| Formula | Space group | System | Method | Remark | Result |
|---|---|---|---|---|---|
| SbScSe3 | Cm, no. 8 | - | r2SCAN+D3(BJ) | - | volume 25.4 Å³ per atom |
| Al2Ti | P63/mmc, no. 194 | vanadium atom occupying a Ti lattice site, 1/12 substitution | PBEsol | - | substitution energy 1.02 eV |
| Co6NbTi | Fm-3m, no. 225 | neutral Co vacancy, pure-element reservoirs, 32-atom supercell | PBEsol | doubtful: the cells may be in different spin or electronic states, so their differences needn't come from the stated change | formation energy 2.19 eV |
| CuAl2-type iron digermanide | - | In atom occupying a Fe lattice site, 1/8 substitution | PBEsol+DMFT | - | largest lasting moment of a d shell in the paramagnet 1.417 μB; largest instantaneous moment of a d shell 2.097 μB |
| Al3Pt(010) surface | Pnma, no. 62 | t_film = 11.5 Å | r2SCAN | - | mean distance to the nearest neighbour 2.494 Å; distance between the film's outermost nuclei 10.01 Å; shortest distance between two atoms 2.443 Å |
| O6ScY3 | R-3, no. 148 | Al atom occupying a Sc lattice site (site 1 of 2), 1/4 substitution | PBEsol | - | theoretical widest gap near the Fermi level 4.545 eV; theoretical gap between filled and empty levels 4.545 eV |
| Ag5Se | P-62m | neutral Se vacancy, 36-atom cell | r2SCAN | - | density of states within about 0.4 eV of the Fermi level 0.196 states/eV per atom |
| MgNi2P2 | I4/mmm, no. 139 | Co atom occupying a Ni lattice site, 1/10 substitution | r2SCAN+rVV10 | - | density of states within about 0.4 eV of the Fermi level 0.442 states/eV per atom |
| Al4S2Se3 | C2/m, no. 12 | - | PBEsol | - | volume 19.3 Å³ per atom |
| RuTlTeO6 | P312 | neutral Li interstitial, 27-atom cell | PBEsol | - | density of states within about 0.4 eV of the Fermi level 0.400 states/eV per atom; spin polarisation near the Fermi level -23.39 %; net spin moment of the cell 3.457 μB; largest spin moment on one atom 0.798 μB |
| O6Rh2Sr(11-20) surface | P-31m, no. 162 | t_film = 10.4 Å | r2SCAN+D3(BJ)-ATM | - | ionization potential 5.82 eV |
| SrCuBi | P-6m2 | - | r2SCAN | - | density of states within about 0.2 eV of the Fermi level 0.220 states/eV per atom; mean Fermi velocity 3.719 10⁵ m/s |